Simulation summary

A neutral missing Rh atom (site 3 of 3) in Y-Rh-Pt compound Y4Rh3Pt [P4/mmm] (cell size N_atoms = 32) was studied in HSE06, where its density of states N(E) averaged over approximately EF ± 0.4 eV equals 0.410 states/eV per atom. Within PBEsol, a neutral missing Pd atom (next to 2 Hf, 4 Pd and 6 Zn) in Hf-Pd-Zn compound HfPd6Zn5 [Cmmm] (cell size N_atoms = 36) is found to have a density of states N(E) averaged over approximately EF ± 0.4 eV of 0.346 states/eV per atom. Within PBEsol, hafnium zirconium oxide (HfZr7O4) [Cm] is found to have a density of states N(E) averaged over approximately EF ± 0.4 eV of 0.488 states/eV per atom, a shear modulus (VRH average) of 103.1 GPa, a VRH Young's modulus of 257.4 GPa, a highest Γ-point phonon frequency of the simulation cell of 444.3 cm-1, a mixing energy relative to Zr2O and Hf2O in the Pnnm structure of 0.467 meV/atom and a VRH Poisson's ratio of 0.248. Cu2HgSeSnTe3 [Cm] was studied in LDA, where its density of states N(E) averaged over approximately EF ± 0.4 eV equals 0.162 states/eV per atom. Fe replacing Co in Al2CoMnRh2Ti2 [P-4m2] (on 1 of 4 sublattice sites) was studied in r²SCAN (remark: doubtful: the average over energy may be far from the value at the Fermi level itself, and can even change the other way), where its density of states N(E) averaged over approximately EF ± 0.4 eV equals 0.622 states/eV per atom. Within r²SCAN, the U-Re-Al compound U2ReAl3 [P63/mmc] is found to have a density of states N(E) averaged over approximately EF ± 0.4 eV of 0.862 states/eV per atom, an electron spin polarization in an energy window around EF of 60.93 % and a maximum local spin moment of 2.371 μ_B. Within r²SCAN, Pt7PdGe2Si6 [Pm] is found to have a density of states N(E) averaged over approximately EF ± 0.4 eV of 0.248 states/eV per atom. Within TM, a neutral missing Ga atom (next to 8 Ga and 4 Sc) in Sc-Co-Ni-Ga compound Sc2CoNiGa10 [P4/mmm] (cell size N_atoms = 28) is found to have a density of states N(E) averaged over approximately EF ± 0.4 eV of 0.353 states/eV per atom. the Ti-Pd-Au compound TiPd4Au3 [C2/m] was studied in LDA, where its density of states N(E) averaged over approximately EF ± 0.4 eV equals 0.546 states/eV per atom. Within HISS, the neutral Ge self-interstitial in AuCu2GeTe4 [I-42m] (cell size N_atoms = 32) is found to have a density of states N(E) averaged over approximately EF ± 0.4 eV of 0.248 states/eV per atom. Within HSE06, the Ti-Ag-Al compound TiAg2Al9 [P4/mmm] is found to have a density of states N(E) averaged over approximately EF ± 0.4 eV of 0.336 states/eV per atom. Within r²SCAN, the Ba-Zn-Ga compound BaZnGa [P-6m2] is found to have a density of states N(E) averaged over approximately EF ± 0.4 eV of 0.773 states/eV per atom. Within optB88-vdW, Ag replacing Au (site 1 of 2) in Au-In compound AuIn2 [P31m] (on 1 of 9 sublattice sites) is found to have a density of states N(E) averaged over approximately EF ± 0.4 eV of 0.410 states/eV per atom. Within HSE06, the Mg-Sc-Ga compound MgScGa [P31m] is found to have a density of states N(E) averaged over approximately EF ± 0.4 eV of 0.240 states/eV per atom. Ru replacing Fe (next to 8 Fe) in iron silicide (Fe6Si) [R-3m] (on 1 of 24 sublattice sites) was studied in OFR2, where its density of states N(E) averaged over approximately EF ± 0.4 eV equals 0.763 states/eV per atom, its electron spin polarization in an energy window around EF equals -11.51 %, its total magnetic moment per cell equals 52.74 μ_B and its maximum local spin moment equals 2.446 μ_B. Within HSE06, a neutral Sn-on-Pb antisite (site 2 of 2) in Pb2CdSnTe4 [P4mm] (32-atom cell) is found to have a density of states N(E) averaged over approximately EF ± 0.4 eV of 0.066 states/eV per atom. Si substituting for Ga in Ti2Ga [I4/mmm] (1 in 9) was studied in HSE06, where its density of states N(E) averaged over approximately EF ± 0.4 eV equals 0.456 states/eV per atom. Within HSE06, CuAl2-type CuIn2 is found to have a density of states N(E) averaged over approximately EF ± 0.4 eV of 0.302 states/eV per atom. Re replacing Mo in molybdenum silicide (MoSi2) [Pnma] (doped with 25% rhenium) was studied in r2SCAN+SOC, where its density of states N(E) averaged over approximately EF ± 0.4 eV equals 0.186 states/eV per atom. Within PBEsol, Sn replacing Al (2-fold site) in Ba-Mn-Al compound BaMn2Al9 [P6/mmm] (doped with 5.56% tin) is found to have a density of states N(E) averaged over approximately EF ± 0.4 eV of 0.488 states/eV per atom, an electron spin polarization in an energy window around EF of -30.71 %, a total magnetic moment per cell of 5.436 μ_B and a maximum local spin moment of 1.308 μ_B. Within r²SCAN, N replacing P (6-fold site) in tungsten phosphide (WP2) [C2/m] (on 1 of 24 sublattice sites) is found to have a density of states N(E) averaged over approximately EF ± 0.4 eV of 0.315 states/eV per atom. Within r²SCAN, AlBa3O8SSb2 [P-1] (near configuration) is found to have a density of states N(E) averaged over approximately EF ± 0.4 eV of 0.090 states/eV per atom. A neutral missing Cu atom in Hf-Pd-Cu compound HfPd5Cu2 [C2/m] (cell size N_atoms = 32) was studied in HSE03, where its density of states N(E) averaged over approximately EF ± 0.4 eV equals 0.160 states/eV per atom. A neutral missing Se atom (site 2 of 4) in Pt5SSe4Te5 [P3m1] (cell size N_atoms = 45) was studied in rVV10, where its density of states N(E) averaged over approximately EF ± 0.4 eV equals 0.402 states/eV per atom. Within LDA, the Mg-Ir-Al compound Mg2IrAl3 [P63/mmc] is found to have a density of states N(E) averaged over approximately EF ± 0.4 eV of 0.395 states/eV per atom. Within r2SCAN+SOC, B2Ca3GePd9 [P-3m1] is found to have a density of states N(E) averaged over approximately EF ± 0.4 eV of 0.324 states/eV per atom. Within HSE06, titanium antimonide (Ti5Sb3) [I4/mcm] is found to have a density of states N(E) averaged over approximately EF ± 0.4 eV of 0.681 states/eV per atom. A neutral missing Se atom (site 1 of 4) in rubidium titanium selenide (RbTi5Se8) [C2/m] (cell size N_atoms = 28) was studied in HISS, where its density of states N(E) averaged over approximately EF ± 0.4 eV equals 0.272 states/eV per atom. Within r2SCAN+rVV10+SOC, a neutral Y-on-Hf antisite in Y2HfN3 [P-3m1] (24-atom cell) is found to have a density of states N(E) averaged over approximately EF ± 0.4 eV of 0.145 states/eV per atom. Sr replacing U in uranium rhenium boride (UReB3) [P63/mmc] (on 1 of 6 sublattice sites) was studied in LDA, where its density of states N(E) averaged over approximately EF ± 0.4 eV equals 0.510 states/eV per atom. Within PBEsol, a neutral missing Y atom (next to 4 Cu and 4 Pd) in Y-Pd-Cu compound Y3PdCu2 [P4/mmm] (cell size N_atoms = 24) is found to have a density of states N(E) averaged over approximately EF ± 0.4 eV of 0.728 states/eV per atom. Within HSE06, Zn replacing In (next to 3 S and 3 Se) in In4S2Se3 [C2/m] (on 1 of 12 sublattice sites) is found to have a density of states N(E) averaged over approximately EF ± 0.4 eV of 0.178 states/eV per atom.